Q: What does DFT (PBEsol) give for NbHfMg₂O₆ in P4/mmm?
A: The density of states at the Fermi level is 0.241 states/eV per atom.

Task: estimate the DFT (r2SCAN) result for Al₅Cu₃Ni₂ in P4/mmm.
Answer: N(E) within ~0.2 eV of E_F 0.214 states/eV per atom

Task: estimate the LDA+SOC result for Nb3MoS8 in Pmm2 (remark: doubtful).
Answer: N(E) within ~0.4 eV of E_F 0.575 states/eV per atom

Task: estimate the DFT (PBE) result for Al₃Ag₃N₂F₆ in P4̄m2 (at 8 GPa).
Answer: mean atomic volume 11 Å³ per atom

Q: What does rev-vdW-DF2 give for Al₂SrTe₄ in I422 (remark: without LO-TO splitting)?
A: The highest phonon wavenumber at q = 0 (without LO–TO splitting) is 344 1/cm.

Q: What does DFT (PBE) give for In₂AsP in P4̄m2 (+1% uniaxial strain along [001]) (remark: without LO-TO splitting)?
A: The highest phonon wavenumber at q = 0 (without LO–TO splitting) is 278 1/cm.

Q: What does GW (G0W0@PBE) give for zincblende beryllium sulfide (+1.5% uniaxial strain along [001])?
A: The theoretical minimum direct band gap is 7.146 eV.

Measurements on LaGaO3 (orthorhombic perovskite, Pnma) find a band gap of 4.4 eV.
Task: estimate the DFT (r2SCAN) result for lanthanum gallate in Pm3̄m.
Answer: theoretical minimum direct band gap 4.126 eV

Task: estimate the DFT (r2SCAN) result for Al₃MgB₈ in Pmmm.
Answer: formation energy from the elements -0.1 eV/atom

Task: estimate the PET-MAD-S 1.6 (machine-learned potential) result for tungsten trisulfide in P4/nmm.
Answer: ΔE relative to P6/mmm 9.06 meV/atom

Task: estimate the PBE+D3(BJ) result for CdHgSSe in P3m1.
Answer: formation energy from the elements -0.4 eV/atom

Q: What does HSE06@PBE give for lithium bismuthide in P6₃/mmc?
A: The theoretical minimum direct band gap is 1.552 eV.